We ran DFT (r2SCAN) on an H atom (of a hydroxyl; nearest O at 1.021 and 1.50 Å; its O has Ga at 1.92 Å (which has 5 O), In at 2.14 Å (6 O), In at 2.25 Å (6 O)) at interstitial H (charge +1; as a hydroxyl; nearest metals Ga at 2.4 Å, In at 2.5 Å, Ga at 2.5 Å, In at 2.5 Å and In at 2.6 Å) in amorphous indium-gallium oxide (3:1 In:Ga) (remark: such values missed their lab check, which had only other elements; a learned potential made the glass; the structure isn't a minimum in HSE06) and found that its nuclear quadrupole coupling constant C_Q of ²H is 0.141 MHz and its quadrupolar asymmetry parameter ηQ is 0.03. When the reaction C2H5* → CH3* + CH2* on Si-terminated CoSi2(111) is calculated with RPBE//rev-vdW-DF2, the intrinsic activation energy of the surface step, from the adsorbed reactant is 1.81 eV. When CoH(PF3)3* → Co(PF3)3* + H* on Co/Si-terminated CoSi(100) is calculated with harmonic transition-state theory on RPBE//rev-vdW-DF2, the lg(k_fwd/s⁻¹) at 200 °C is 9.8, the lg(k_fwd/s⁻¹) at 300 °C is 10.4, the lg(k_fwd/s⁻¹) at 400 °C is 10.8 and the common logarithm of the rate constant of the back reaction in s⁻¹ per site, at 300 °C and unit coverages is 12.0. We ran PBE0-D3(BJ)//ωB97X-D3(BJ) on the gas-phase dissociative ionization e⁻ + MoCp2F → MoCp2 + F⁺ + 2 e⁻ (remark: not checked against measurements) and found that its 0 K thermochemical limit for the reaction is 21.78 eV.